Simulation summary

Calculations on HfTiTa2Si8 [Cm] with MACE-MPA-0 (machine-learned potential) yield an isotropic shear modulus μ (Hill approximation) of 108.1 GPa, a VRH Young's modulus of 267.0 GPa, a maximum phonon frequency at Γ (simulation cell) of 429.2 cm^-1, an energy relative to the composition-weighted average of TiTaSi4 and HfTaSi4 in their C2/m forms of 0.094 meV per atom, a Poisson's ratio (Hill) of 0.235 and a polycrystalline longitudinal sound velocity of 6.430 km/s.
Calculations on the (100) surface of TiMoSi2 [Imm2] (7.7 Å film) with PBEsol yield a WF of 3.89 eV.
Calculations on tetragonal Pb3Se2SnTe2 [I4/mmm, tetragonal] with LDA yield a density of 8.155 g/cm3, an average nearest-neighbor distance of 3.064 Å, a lattice constant a of 6.169 Å, a lattice constant c of 12.34 Å, a mean interatomic distance between lead and its 6 nearest neighbouring atoms of 3.091 Å and a mean interatomic distance between tin and its 6 nearest neighbouring atoms of 3.066 Å.
With PBEsol, we obtain for the (110) surface of rock-salt ScS [Fm-3m] (3.6 Å film) a mean density of states in a window of roughly ±0.2 eV centred on EF of 1.006 states/eV per atom.